Computed values

hybrid DFT (HSE06) gives the Hᵢ defect in Sc₂CaS₄ (Pnma, No. 62) a charge-state transition level (+/-) referenced to the VBM of 1.86 eV and a charge-state transition level (+/-) under the CBM of 0.40 eV. DD-RSH-CAM predicts that the Li_Mg defect in CdMgO₂ (Cm, No. 8) (site 2a at 0 0 0) has a charge-state transition level (+/0) referenced to the VBM of 1.56 eV, a donor ionization energy (+/0) of 2.19 eV, an acceptor ionization energy (0/-) of 1.70 eV and a charge-state transition level (0/-) under the CBM of 2.04 eV. hybrid DFT (HSE06) gives the V_As defect in AsSe₂ (C2, No. 5) (site 4c at 0.18 0.91 0.06) (remark: From another starting structure this defect rearranged the whole cell, so a lower form exists, its energies are upper limits, and its levels may be wrong) a charge-state transition level (+/-) referenced to the VBM of 0.97 eV and a charge-state transition level (+/-) under the CBM of 0.80 eV. r²SCAN with HSE06 band edges predicts that P on Ga's site in GaAlP2 (R3m) has a charge-state transition level (2+/+) referenced to the VBM of 1.14 eV, a charge-state transition level (2+/+) under the CBM of 1.13 eV, a charge-state transition level (+/0) referenced to the VBM of 1.34 eV, a donor ionization energy (+/0) of 0.92 eV, an acceptor ionization energy (0/-) of 2.10 eV and a charge-state transition level (0/-) under the CBM of 0.16 eV. r²SCAN with HSE06 band edges gives Al on Ge's site in Sr2GeO4 (Fddd) an acceptor ionization energy (0/-) of 1.97 eV and a charge-state transition level (0/-) under the CBM of 3.26 eV. r²SCAN with HSE06 band edges predicts that Sn on Bi's site in Bi2Mo3O12 (P21/c) (site 4e at 0.09 0.13 0.42) has a charge-state transition level (+/-) referenced to the VBM of 2.13 eV and a charge-state transition level (+/-) under the CBM of 1.55 eV. DD-RSH-CAM gives the K_Ba defect in Bi₂Ba₂O₇ (Imma, No. 74) (site 4c at 0.25 0.25 0.25) a charge-state transition level (+/0) referenced to the VBM of 1.13 eV, a donor ionization energy (+/0) of 1.17 eV, an acceptor ionization energy (0/-) of 1.40 eV and a charge-state transition level (0/-) under the CBM of 0.90 eV. hybrid DFT (HSE06) predicts that the V_Se defect in CdAg₂SiSe₂S₂ (C2, No. 5) has a charge-state transition level (2+/0) referenced to the VBM of 0.65 eV and a charge-state transition level (2+/0) under the CBM of 1.06 eV. r²SCAN with HSE06 band edges predicts that the Se_P defect in Ca₃Si₈P₁₄ (P2₁/c, No. 14) (site 4e at 0.41 0.1 0.29) has a charge-state transition level (+/0) referenced to the VBM of 1.04 eV, a donor ionization energy (+/0) of 0.49 eV, an acceptor ionization energy (0/-) of 1.14 eV and a charge-state transition level (0/-) under the CBM of 0.39 eV. r²SCAN with HSE06 band edges gives Be on Al's site in AlN (P42/mnm) (remark: further charges may be stable) an acceptor ionization energy (0/-) of 1.54 eV and a charge-state transition level (0/-) under the CBM of 3.66 eV. r²SCAN with HSE06 band edges gives the Be_B defect in TaCsB₂O₆ (Pmn2₁, No. 31) (remark: further charges may be stable) an acceptor ionization energy (0/-) of 1.42 eV and a charge-state transition level (0/-) under the CBM of 3.52 eV. r²SCAN with HSE06 band edges predicts that the V_N defect in chalcopyrite beryllium silicon nitride has a charge-state transition level (3+/2+) referenced to the VBM of 0.85 eV, a charge-state transition level (3+/2+) under the CBM of 4.02 eV, a charge-state transition level (2+/+) referenced to the VBM of 0.88 eV, a charge-state transition level (2+/+) under the CBM of 3.99 eV, a charge-state transition level (+/0) referenced to the VBM of 4.63 eV and a donor ionization energy (+/0) of 0.24 eV. DD-RSH-CAM predicts that Si on Al's site in CuAlTeSe (Cc) has a charge-state transition level (+/0) referenced to the VBM of 1.76 eV, a donor ionization energy (+/0) of 0.96 eV, an acceptor ionization energy (0/-) of 1.81 eV and a charge-state transition level (0/-) under the CBM of 0.91 eV. hybrid DFT (HSE06) gives the Znᵢ defect in t-zirconia (remark: further charges may be stable) a charge-state transition level (2+/0) referenced to the VBM of 5.00 eV and a charge-state transition level (2+/0) under the CBM of 0.72 eV. hybrid DFT (HSE06) gives the Fe_Cu defect in AlInCu₂Te₄ (I4̄, No. 82) (site 2c at 0 0.5 0.25) a charge-state transition level (+/0) referenced to the VBM of 0.78 eV and a donor ionization energy (+/0) of 0.77 eV. r²SCAN+rVV10 with HSE06 band edges gives the Hg_S defect in Hg₂MgS₃ (Cmc2₁, No. 36) (site 8b at 0.16 0.33 0.88) (remark: further charges may be stable) a charge-state transition level (2+/0) referenced to the VBM of 1.53 eV and a charge-state transition level (2+/0) under the CBM of 0.22 eV.